Computed values

Task: estimate the rev-vdW-DF2//r2SCAN+rVV10 result for the reaction N-H* + SiHCl3 → N-SiHCl2* + HCl (first ligand exchange) on (0001) surface of β-Si3N4 covered by 6.0 NH2 and 6.0 NH per nm² (1.50 nm² supercell) (remark: not checked against measurements).
Answer: E_ads before reaction (negative = bound) -0.51 eV

Task: estimate the r2SCAN+rVV10 result for the NiAl(110)-supported Mn_5 cluster (bare support) (lowest-energy flat-lying configuration).
Answer: closest Mn···Mn contact within the cluster 2.58 Å, shortest distance to a surface Ni atom 2.41 Å, net Bader charge of the cluster 1.21 e, net spin magnetization of the cluster by Hirshfeld partitioning 13.7 μB and adhesion energy relative to the free cluster frozen in its supported geometry (positive = bound) 11.19 eV

Task: estimate the optB86b-vdW on r2SCAN geometries result for Re diffusion by exchange with a vacancy in scandium trialuminide (Al3Sc) (space group #221) (occupying the Al lattice site, associated with a missing Al atom) (remark: the same calculation in r2SCAN missed its lab check).
Answer: activation energy for diffusion with a frozen-in vacancy concentration 2.25 eV

Task: estimate the r²SCAN result for interstitial Be at the threading screw (c-type) dislocation in gallium mononitride (GaN) (space group #186) (Burgers vector b = [0001], ξ ∥ [0001], most stable core structure found, defect spacing of 10.4 Å along the dislocation line).
Answer: shortest interatomic distance to Be at the core in charge state 0 1.48 Å, Löwdin atomic charge of Be at the dislocation core (defect charge state 0) 1.59 e, distance of the lowest-energy site from the dislocation core centre, charge state 0 0.4 Å and percentage excess in Voronoi volume, in the pristine core, at its preferred site in charge state 0 0.7 %

Q: What does r²SCAN give for GaN (P63mc) with Hf on 2.78% of the Ga sites (1.2×10²¹ cm⁻³) (periodic array of neutral dopants, at the undoped r2SCAN lattice, no spin-orbit coupling) (remark: the same calculation in HSE06 missed its lab check)?
A: The calculated electron-induced band gap change in the pristine host (jellium model, equal carrier density) is -0.023 eV, the absorption-edge blueshift for the pristine host with as many added electrons and a uniform compensating background is 1.509 eV, the m*_e,opt of the undoped host at matched carrier density with jellium compensation is 0.462 m0 and the unscreened plasma frequency of the undoped host with the same number of electrons in a jellium background is 1.91 eV.

Task: estimate the r2SCAN+rVV10 result for the reaction O-H* + O-SiH(NMe2)2* → (O)2SiH(NMe2)* + HNMe2 (later ligand exchange; following O-H* + SiH(NMe2)3 → O-SiH(NMe2)2* + HNMe2; the grafted Si is bonded to one O of the surface) on hydroxylated HfO2(-111) of the monoclinic phase, with 2.3 terminal and 2.3 bridging OH groups per nm² (cell area 1.31 nm²) (remark: other bonds change too).
Answer: calculated thin-slab E_g at the TS including surface states 3.60 eV and calculated energy gap of the reacted thin slab including surface states once any gaseous product has left 4.77 eV

Task: estimate the rev-vdW-DF2 result for the band of the bend of NH bonded to C and two W (mixed with the bend of CH bonded to two C and W; the lower in wavenumber of 2 such; 2 modes per cell) at the reacting site after the step aniline → NHPh* + H* (aniline dissociates at a bond to H) on W(110) (clean) (1.1 nm² surface cell) (remark: not checked against measurements; the product may have lower forms).
Answer: per-cell infrared absorption intensity for light polarized normal to the surface 0.9 km/mol

Task: estimate the ωB97M-V/C-PCM//B3LYP-D4 result for hydrolysis of the Si–N bond in the SiCN cluster model SiF3-NHCH3 by H2O in aqueous solution (pure water, 3 explicit water molecules added, via the associative pathway) (remark: this method missed its lab check; ωB97M-V's Si-N barriers are far below those from measured etch rates).
Answer: activation free energy at 25 °C (largest rise from the reactants or any earlier minimum) 46.8 kJ mol⁻¹ and log10 of the Eyring rate constant per bond (s⁻¹) in pure water at 25 °C 4.6